First-principles data

Q: What does PBEsol on HSE06 geometries give for Be on Al's site next to Be on Al's site in wurtzite AlN (space group P63mc) (charge -1, spin 1/2, about Cs symmetry, nucleus: Al with 4 N at 1.87 to 1.91 Å, 1.88 Å from the atom with the most spin, mean of 2 alike)?
A: The quadrupole coupling eQVzz/h of ²⁷Al is 4.39 MHz and the net spin on the atom (in its Voronoi cell) is 0.002 electrons.